DFT results

fcc Cu Σ13 (431)[-111] symmetric tilt GB with Al at the boundary, substituting for Cu, 1.02 solute atoms per nm² by PBEsol + Landauer transport (remark: the same calculation in r2SCAN missed its lab check on pure metals' clean boundaries; may not be converged) → specific resistance added to the clean boundary's -0.005 fΩ m², specific resistance 0.136 fΩ m², mean electron reflection probability 13.6 %, Landauer conductance per area 1.000 ×10¹⁵ S/m²
interstitial H at the (113) twin boundary in C54 TiSi2, 1.4 solute atoms per nm², with a the shortest axis and c the longest by LAK + Landauer transport (remark: the same calculation in r2SCAN missed its lab check on pure metals' clean boundaries; may not be converged) → specific resistance added to the clean boundary's 0.070 fΩ m², specific resistance 1.73 fΩ m², mean electron reflection probability 51.1 %, Landauer conductance per area 0.2957 ×10¹⁵ S/m²
W in the Σ11 (113) symmetric grain boundary with a [1-10] tilt axis in bcc Mo, substituting for Mo, 3.04 solute atoms per nm² by r²SCAN + Landauer transport (remark: this method missed its lab check on pure metals' clean boundaries; the solute hardly binds there; the solute's site lies off the boundary plane; may not be converged) → specific resistance added to the clean boundary's 0.016 fΩ m², specific resistance 0.874 fΩ m², mean electron reflection probability 51.6 %, Landauer conductance per area 0.5907 ×10¹⁵ S/m²
hcp-Ru Σ7 (0001) twist GB with Si at the boundary, substituting for Ru, 2.26 solute atoms per nm² by PBEsol + Landauer transport (remark: the same calculation in r2SCAN missed its lab check on pure metals' clean boundaries; the solute changed the boundary's structure; may not be converged) → specific resistance added to the clean boundary's 0.031 fΩ m², specific resistance 0.656 fΩ m², mean electron reflection probability 52.4 %, Landauer conductance per area 0.7981 ×10¹⁵ S/m²
substitutional Al on the Ni site at the Σ7(321)[-111] symmetric tilt grain boundary in CsCl-type NiAl, 1.09 solute atoms per nm² by r²SCAN + Landauer transport (remark: this method missed its lab check on pure metals' clean boundaries; may not be converged) → specific resistance added to the clean boundary's 0.043 fΩ m², specific resistance 0.782 fΩ m², mean electron reflection probability 44.9 %, Landauer conductance per area 0.5747 ×10¹⁵ S/m²
carbon at the symmetric [-111] tilt boundary Σ7 (321) of fcc iridium, interstitial, 1.21 solute atoms per nm² by PBEsol + Landauer transport (remark: the same calculation in r2SCAN missed its lab check on pure metals' clean boundaries; may not be converged) → specific resistance added to the clean boundary's -0.055 fΩ m², specific resistance 0.669 fΩ m², mean electron reflection probability 57.4 %, Landauer conductance per area 0.8592 ×10¹⁵ S/m²
B at the Σ11 (113)[1-10] symmetric tilt grain boundary in fcc Rh, interstitial, 1.19 solute atoms per nm² by PBEsol + Landauer transport (remark: the same calculation in r2SCAN missed its lab check on pure metals' clean boundaries; may not be converged) → specific resistance added to the clean boundary's 0.010 fΩ m², specific resistance 0.211 fΩ m², mean electron reflection probability 33.2 %, Landauer conductance per area 1.570 ×10¹⁵ S/m²
Σ5 (210)[001] symmetric tilt grain boundary of Cu3Au-type Al3Sc with substitutional Mo on Al sites, 0.89 solute atoms per nm² by LAK + Landauer transport (remark: the same calculation in r2SCAN missed its lab check on pure metals' clean boundaries; may not be converged) → specific resistance added to the clean boundary's 0.56 fΩ m², specific resistance 2.12 fΩ m², mean electron reflection probability 54.9 %, Landauer conductance per area 0.2590 ×10¹⁵ S/m²
Ta substituting for Ru at the Σ3 (112)[1-10] symmetric tilt grain boundary in CsCl-type RuAl, 4.59 solute atoms per nm² by PBEsol + Landauer transport (remark: the same calculation in r2SCAN missed its lab check on pure metals' clean boundaries; the solute changed the boundary's structure; may not be converged) → specific resistance added to the clean boundary's 1.09 fΩ m², specific resistance 1.71 fΩ m², mean electron reflection probability 70.1 %, Landauer conductance per area 0.4092 ×10¹⁵ S/m²
interstitial F at the (211) twin boundary in θ-CuAl2, 1.36 solute atoms per nm² by r²SCAN + Landauer transport (remark: this method missed its lab check on pure metals' clean boundaries; may include another fault beside the boundary; may not be converged) → specific resistance added to the clean boundary's 0.048 fΩ m², specific resistance 0.962 fΩ m², mean electron reflection probability 47.8 %, Landauer conductance per area 0.4970 ×10¹⁵ S/m²